First-principles data

LaPd$_2$Ga$_3$ (P6/mmm, No. 191), lattice parameters set to LaCu$_2$Ga$_3$ values by r²SCAN -> mean distance to the nearest neighbour 2.664 Å, mean distance from the Pd site to its 6 nearest neighbours 2.572 Å
ScTeBr (C2/m, No. 12) by BEEF-vdW -> volume 38 Å³/atom
MgZn$_3$STe$_3$ (Pm, No. 6) by PET-MAD-S 1.6+D3(BJ) (machine-learned potential) -> shear modulus (Hill average) 22.05 GPa, Young's modulus (Hill average) 57.59 GPa, Poisson's ratio (Hill average) 0.306, longitudinal speed of sound in a polycrystal 3.995 km/s, transverse speed of sound in a polycrystal 2.113 km/s, elastic Debye temperature 235.3 K
Nb2Cr3Mo (R-3m), -1% biaxial strain in the (0001) plane by DFT-LDA -> density of states within about 0.2 eV of the Fermi level 1.205 states/eV per atom
BaRu (P6$_3$/mmc, No. 194) by GGA-PBEsol (remark: doubtful) -> resistivity times mean free path, ρλ (in the basal plane) 40.56 10⁻¹⁶ Ω m²
Ru3Ni (Pmm2) by HSE -> calculated band gap 0.0 eV
PtCo$_3$Al$_4$ (P4/mmm, No. 123) by HSE (remark: without LO-TO splitting) -> top optical phonon 437 cm-1
BeSe (P4/nmm, No. 129), +0.5% [100] uniaxial strain by HSE06+D3 -> calculated smallest direct gap 3.569 eV, energy relative to the unstrained cell 0.162 meV/atom, uniaxial stress, positive in tension 0.641 GPa; vs measured: unstrained BeSe (zincblende, F-43m): smallest direct gap 5.5 eV (direct gap at zone centre)
Ni5Al3 (Cmmm) by GGA-PBEsol (remark: without LO-TO splitting) -> top optical phonon 405 cm-1
Al$_3$B$_3$P$_4$As$_2$ (P3m1, No. 156) by PET-OMAD-S (machine-learned potential) (remark: without LO-TO splitting) -> top optical phonon 739 cm-1
As$_4$Se$_3$ (R$\bar{3}$m, No. 166), at 6 GPa by MACE-MPA-0+D3(BJ) (machine-learned potential) -> lowest optical phonon at the zone centre (negative if imaginary) 67.37 cm⁻¹
HfZr$_2$GeO$_8$ (P$\bar{4}$2m, No. 111) by rev-vdW-DF2 (remark: doubtful: it includes the strain energy of another functional's geometry) -> energy of formation -3.2 eV/atom